Crystal, Symmetry, System, Method, Remark, ¹⁸³W isotropic hyperfine coupling constant [MHz]
HfZrO4, Pc, "La on Hf's site next to W on Hf's site, polar orthorhombic phase, Hf and Zr in alternate (001) planes, charge -1, spin 1, about C1 symmetry, nucleus: W with 7 O at 2.02 to 2.19 Å, part of the defect and with the most spin", HSE, "transition-metal guests' couplings missed their lab check; much of the isotropic part may be the PAW potential's error; the PAW potential made test molecules' isotropic parts too large; the orbital term is left out, and may be large; the isotropic part lacks core polarization; in a test radical the isotropic part was over 25% off the all-electron value", -183